{"formula": "ordered Cd₀.₇₅Hg₀.₂₅S₀.₇₅Te₀.₂₅", "sg": "P3m1", "xc": "Stillinger-Weber (force field)", "elastic stiffness coefficient c44 [GPa]": 27.04, "Poisson's ratio (Voigt–Reuss–Hill average)": 0.284, "polycrystalline longitudinal sound velocity [km s⁻¹]": 4.047, "transverse acoustic velocity v_T in polycrystalline form [km s⁻¹]": 2.223, "Debye characteristic temperature from elastic data [K]": 246.1}
{"formula": "AlB2N2P", "sg": "I-4m2", "xc": "PET-OMat-S (machine-learned potential)", "elastic stiffness coefficient c44 [GPa]": 187.4, "Poisson's ratio (Voigt–Reuss–Hill average)": 0.177, "empirical Vickers hardness estimate [GPa]": 25.09, "polycrystalline longitudinal sound velocity [km s⁻¹]": 11.59, "transverse acoustic velocity v_T in polycrystalline form [km s⁻¹]": 7.262, "Debye characteristic temperature from elastic data [K]": 1126}
{"formula": "La₃AuGa₂", "sg": "P4/mmm", "xc": "PET-OMat-S (machine-learned potential)", "elastic stiffness coefficient c44 [GPa]": 27.23, "Poisson's ratio (Voigt–Reuss–Hill average)": 0.321, "polycrystalline longitudinal sound velocity [km s⁻¹]": 3.277, "transverse acoustic velocity v_T in polycrystalline form [km s⁻¹]": 1.683, "Debye characteristic temperature from elastic data [K]": 187.2}
{"formula": "In₆NP₅", "sg": "P3m1", "xc": "PBEsol", "elastic stiffness coefficient c44 [GPa]": 27.82, "Poisson's ratio (Voigt–Reuss–Hill average)": 0.310, "empirical Vickers hardness estimate [GPa]": 4.676, "polycrystalline longitudinal sound velocity [km s⁻¹]": 4.734, "transverse acoustic velocity v_T in polycrystalline form [km s⁻¹]": 2.485, "Debye characteristic temperature from elastic data [K]": 288.2}